{"formula": "monoclinic CsKS2SeSi", "sg": "C2/m", "xc": "r²SCAN+rVV10", "electron mass (at 17° from [101]) [m_e]": 0.69, "electron mass (along b) [m_e]": 0.86, "electron mass (at 5° from [10−1]) [m_e]": 4.1}
{"formula": "hexagonal zirconium diselenide", "sg": "P-6m2", "xc": "r²SCAN+rVV10", "electron mass (in the ab plane) [m_e]": 1.6}